DFT results

At the ωB97M-V/C-PCM//B3LYP-D4 level, Si-O acid hydrolysis of SiH3-OH by H3O⁺(aq) (associative pathway, 3 additional explicit waters, etchant concentration 1 mol/L) (remark: this method missed its lab check; probably too high, as the hydronium must stay beside the bond) shows a Gibbs energy barrier at 25 °C (largest rise from the reactants or any minimum reached first) of 41.3 kJ/mol and a log10 of the Eyring rate per bond in s⁻¹ (25 °C, 1 mol/L of etchant) of 5.6. At the r²SCAN level, a Ga atom (bonded to 4 O; 3.93 Å from the defect) at an O vacancy with one H 3.6 Å away (charge -1; as H on metal; the missing O was bonded to 1 Ga and 3 Zn; the metals nearest to the vacant site are Zn at 1.2 Å, Ga at 1.6 Å, Zn at 2.4 Å, Ga at 3.0 Å and Ga at 3.5 Å) in amorphous In-Ga-Zn oxide (In:Ga:Zn = 1:3:2) (remark: not checked against measurements; a learned potential made the glass; metals trap two of the electrons, and in HSE06 such forms are almost never as stable as charge +1; without the cell's charged background, about 0.2 eV higher per unit of positive charge; with the core hole its sign may differ) shows an initial-state Ga 1s binding-energy shift (relative to its element's mean in the defect-free film) of -0.05 eV and an initial-state Ga 1s binding-energy shift (relative to the same atom without the defect) of -0.05 eV. According to r²SCAN, an O atom (bonded to 2 Ga and 2 Zn; 3.54 Å from the defect) at an O vacancy with one H 3.0 Å away (charge -1; as H on metal; the missing O was bonded to 1 In, 1 Ga and 1 Zn; the metals nearest to the vacant site are Zn at 1.6 Å, In at 2.0 Å, Ga at 2.5 Å, Zn at 3.1 Å and Zn at 3.5 Å) in amorphous InGaZnO4 (cooled at 270 K/ps) (remark: not checked against measurements; a learned potential made the glass; it may ionize in a larger cell; metals trap two of the electrons, and in HSE06 such forms are almost never as stable as charge +1; includes a lasting rearrangement of the glass; without the cell's charged background, about 0.2 eV higher per unit of positive charge; with the core hole its sign may differ) has an initial-state O 1s binding-energy shift (relative to its element's mean in the defect-free film) of 0.35 eV and an initial-state O 1s binding-energy shift (relative to the same atom without the defect) of -0.04 eV. At the ωB97M-V//ωB97X-D3(BJ) level, the gas-phase electron-impact dissociative ionization e + Cr(CO)4(NH3) → Cr(CO)3(NH3)⁺ + CO + 2e (remark: not checked against measurements; far from the other functionals; a ground state's spin is unsure) shows a thermochemical threshold energy at 0 K of 6.90 eV. At the rev-vdW-DF2 level, the elementary step COOH* → CO2* + H* on the Al/Cu-terminated θ-CuAl2(101) surface (remark: this method missed its lab check) shows an activation barrier from the adsorbed reactant of 0.88 eV. At the HISS level, the Mg-Li pair (Mg_Ga–Li_Ga) in wurtzite gallium nitride (net magnetization 1 μB (q = -2), 0 μB (q = -3)) (remark: the pair isn't bound at some charges; such barriers missed their lab check, and real ones can be far lower) shows a classical capture barrier from the configuration-coordinate curves (electron capture at charge -2) of 0.15 eV, a Marcus capture barrier (electron capture at charge -2) of 0.17 eV and a Marcus capture barrier (hole capture at charge -3) of 0.74 eV. According to transition-state theory on RPBE with rev-vdW-DF2's prefactor, an isolated Ge adatom on clean β-Mo2N(001) (remark: the same calculation in r2SCAN+rVV10 missed its lab check on barriers) has a rate per path of hopping in the easiest direction (25 °C) of 7.3e-08 s⁻¹, a rate per path of hopping in the easiest direction (100 °C) of 0.00069 s⁻¹, a rate per path of hopping in the easiest direction (250 °C) of 24 s⁻¹ and a rate per path of hopping in the easiest direction (400 °C) of 7700 s⁻¹. According to r2SCAN+rVV10, polar o-ZrO2 with 12.5% of the cations replaced by Sc and 3.12% of the O sites left vacant as compensation ((001)-oriented film at -2% biaxial strain, single Zr28Sc4O62 special quasirandom structure) (remark: the polar phase is strongly distorted) has a mean Bader charge of Sc of 2.12 e, a mean Bader charge of Zr of 2.68 e and a mean Bader charge of O of -1.35 e. According to rev-vdW-DF2, Al(hfac)I2 adsorbed on Al/Cu-terminated η2-CuAl(001) (axes b < c < a) (hfac: hexafluoroacetylacetonate) (remark: this method missed its lab check) has an adsorption energy (negative if bound) of -2.95 eV and a formation energy (against Al(s), HI(g), H2O(g), CH4(g), HF(g) and H2(g)) of 3.16 eV. According to DD-r2SCAN, an O monovacancy (V_O) in theta-alumina (O site with 3 Al ligands, mean bond length 1.83 Å, net spin moment 1 μB when the charge is +1 and 0 μB when it is 0, metastable geometry at charge 0) (remark: one charge is never the lowest (negative U)) has a transition level above valence band (+1/0) of 4.66 eV and a transition level below conduction band (+1/0) of 3.99 eV. At the r2SCAN-D4/SMD//B3LYP-D4 level, solution-phase oxidation of the Ge-Ge linkage of Ge(GeH3)3-GeH3 (a molecular cluster representing germanium) by H2O2 together with F⁻ in water (microsolvated by 3 additional waters, 1 M etchant with its components preassociated, oxidation in a single step) (remark: this method missed its lab check; the change with temperature is unreliable; ωB97M-V's barriers for Ge and SiGe are far above those from measured etch rates) shows a log10 of the Eyring rate per bond in s⁻¹ (80 °C, 1 mol/L of preassociated etchant) of -6.7. At the r2SCAN on r2SCAN+rVV10 geometries level, a C atom (bonded to H, 2 C and Ru; one of 7 alike) of intact adsorbed Ru(EtCp)2 on amorphous HfO2 with 6.7 F per nm² (coverage 0.84 per nm²) (remark: one small patch, and a learned potential made the glass; the surface is metastable, as it has a lower form) shows a Bader charge of C (ground state) of -0.16 e, a Bader charge of C (with the core hole, counting its charge) of -1.23 e, an adsorbate's gain of Bader electrons with the core hole (which overstates the charge transfer) of 0.09 and a range of the initial-state C 1s shifts over the like atoms (highest less lowest) of 0.30 eV.